We ran PET-MAD-S 1.6 (machine-learned potential) on Sn2Hf2SeS7 (No. 1) and found that its volume is 21 Å³ per atom.
When wurtzite BiGa (at 2 GPa) is calculated with vdW-DF-cx, the volume is 31 Å³ per atom.
When IrLaP (No. 109) ((110) in-plane biaxial strain of -0.75%) is calculated with r2SCAN meta-GGA, the volume is 21 Å³ per atom.
We ran DFT (PBEsol) on Ti2SrBaO6 (No. 8) ((010) in-plane biaxial strain of -1.6%) and found that its volume is 12 Å³ per atom.